Computed values

According to ωB97M-V/SMD//B3LYP-D4, aqueous Ge-O scission with F⁻ as the etching species (GeCl₃-OGeH₃ cluster for GeO₂) (3 further explicit waters, etchant at 1 mol/L, associative path) (remark: this method missed its lab check) has a ΔG_TS4 relative to the sum of the isolated reactants (Ge-O scission, T = 25 °C) of 16.8 kJ/mol and a ΔG(separated reactants → product complex) at 25 °C of -1.5 kJ/mol.